At the DFT (r2SCAN) level, CaRh [Pnma] shows a formation energy from the elements of -0.3 eV per atom.
At the DFT (r2SCAN) level, Sc2PdPt [Amm2] shows a formation energy from the elements of -1.1 eV per atom.
At the DFT (r2SCAN) level, rock-salt rubidium fluoride shows a formation energy from the elements of -2.9 eV per atom. As measured, it has a formation enthalpy of -132.8 kcal/mol (298 K).
According to DFT (r2SCAN), Ba4PtBiP [P4/mmm] has a formation energy from the elements of -1.1 eV per atom.